Calculated properties

α-quartz silicon(IV) oxide, substitutional zinc on the silicon site, charge -1, spin 1/2, about C2 symmetry, nucleus: Si with 4 O at 1.58 to 1.63 Å, 1.58 Å from the atom with the most spin, mean of 2 alike; HSE (remark: the isotropic part lacks core polarization); principal ²⁹Si hyperfine value (smallest in size) 9.57 MHz; principal ²⁹Si hyperfine value (middle in size) 11.6 MHz; principal ²⁹Si hyperfine value (largest in size) 11.8 MHz
β-Si3N4(0001) with 6.0 NH2 and 6.0 NH per nm², etch step (*N)2(*NH)SnF + H2O(g) → (*N)2SnF(OH)···*NH2 (H2O adding across the Sn-N back bond (to *NH); Sn in place of the reacting Si atom), 1.50 nm² cell; HSE06-D3(BJ)//r2SCAN+rVV10 (remark: not checked against measurements); adsorption energy before reaction (negative if bound) -0.41 eV; reaction energy (from the separated reactants to the product) -0.75 eV
4-layer stack of BN in Ab Ca Ac Ca stacking, sites lettered from the bottom, anions in capitals; DFT-LDA (remark: not checked against measurements); spacing between the facing atomic planes of layers 1 and 2 (from the bottom) 3.223 Å; spacing between the facing atomic planes of layers 2 and 3 (from the bottom) 3.247 Å; spacing between the facing atomic planes of layers 3 and 4 (from the bottom) 3.247 Å
single-layer WSe2 with an amorphous HfO2 overlayer, Hf atom (bonded to 8 O at 1.93 to 2.74 Å; 1.9 Å from the defect's centre; 2.9 Å into the amorphous HfO2 from the interface) at an O dangling bond (backed by two Hf) (charge -1; 1.5 Å into the amorphous HfO2 from the interface) in a stack; HSE06 ΔSCF on HSE06+D3(BJ) geometries (remark: atoms' shifts narrowly missed their lab check; one small model of the interface; the frozen core made Hf's shifts 21% too large in test molecules); core-level Hf 4f binding-energy shift (relative to the mean line inside the amorphous HfO2 without the defect) 0.10 eV
gas-phase reaction HfCpCl3 → HfCpCl2 + Cl; CCSD(T)//PBE0-D3(BJ) (remark: not checked against measurements); bond dissociation enthalpy at 298 K 485.9 kJ/mol
the reaction Rh(acac)3* → Rh(acac)2* + acac* on Rh(111), acac: acetylacetonate; rev-vdW-DF2 (remark: this method missed its lab check; only an estimate, as no saddle converged); activation barrier from the adsorbed reactant 0.82 eV; energy of the transition state relative to the gas-phase reactant -1.62 eV
AlN (aluminium nitride), carbon–oxygen complex (C_N–O_N), in its lowest form at each charge; DD-r2SCAN (remark: not checked against measurements); relaxation volume (charge 0) 3.0 Å³; slope of the formation energy with tensile biaxial strain in the (001) plane (charge 0) -79 meV/%; slope of the formation energy with tensile strain under uniaxial stress along [100] (charge 0, minimum over orientations) -31 meV/%; slope of the formation energy with tensile strain under uniaxial stress along [100] (charge 0, maximum over orientations) -22 meV/%
(010) YF3, reaction Y(Me2amd)* + F* + H(Me2amd)(g) → Y(Me2amd)2* + HF(g) (Me2amd = N,N'-dimethylacetamidinate) at a top Y atom (originally bonded to 8 F), 1.66 nm² cell; RPBE//r2SCAN+rVV10 (remark: not checked against measurements; a state may be metastable); reaction energy of the ligand's uptake 2.33 eV
Si0.5Ge0.5(100)-(2×1), with one H on each dimer atom, then modified (added HCl: 3.3 per nm²), recoil ejection of SiCl3 from the surface, kick along the outward normal to the group SiCl3 as a whole, which has 1 Si-Ge bond to the surface and whose Si lies 1.19 Å below the highest atom, 1.22 nm² cell at 0 K; r²SCAN (remark: not checked against measurements); frozen-atom removal energy (to take neutral SiCl3 far away with every atom frozen) 2.74 eV
aqueous-phase conversion of [In(C4H4O6)(H2O)4]⁺ to [In(C4H4O6)(OH)(H2O)2] with release of H2O and H⁺, ligand, in any protonation state: L-tartrate; PBE0-D3(BJ)/SMD//B3LYP-D4 with no outer waters and a literature proton hydration energy (remark: the same calculation in ωB97M-V/SMD missed its lab check; the method's mean absolute error on like measurements is 4.1 log units); pKa at 25 °C 2.6
amorphous InGaZnO4 surface bearing 6.9 OH groups per nm², reaction O-H* + O-SiH2(NHtBu)* → (O)2SiH2* + tBuNH2 (later ligand exchange; following O-H* + SiH2(NHtBu)2 → O-SiH2(NHtBu)* + tBuNH2; the grafted Si is bonded to one O of the surface), 1.16 nm² cell; r2SCAN+rVV10 (remark: one patch of a glass that a learned potential made; the saddle covers only part of the step); H-N distance at the transition state (a bond that the reaction forms) 1.03 Å; Si-O distance at the transition state (a bond that the reaction forms) 2.26 Å; O-H distance at the transition state (a bond that the reaction breaks) 2.17 Å; Si-N distance at the transition state (a bond that the reaction breaks) 1.90 Å; lower bound on the transition state's imaginary frequency 54 cm-1
Si(100)-(2×1) surface with two Cl per dimer (one on each atom) versus an amorphous SiO2 surface with 4.1 OH sites per nm², initial uptake of Mo(CO)6 with no inhibitor, precursor at 10 Pa; transition-state theory on rev-vdW-DF2//r2SCAN+rVV10 (no better than guessing on published processes) (remark: this method missed its lab check on sticking probabilities; first steps on ideal surfaces, not a film's selectivity; one patch of a glass that a learned potential made; the slab has a lower form; this approach missed its lab check on selectivity); log10 of the uptake rate on Cl-terminated Si over that on SiO2 (150 °C) -7.6; log10 of the uptake rate on Cl-terminated Si over that on SiO2 (250 °C) -5.8; log10 of the uptake rate on Cl-terminated Si over that on SiO2 (350 °C) -4.7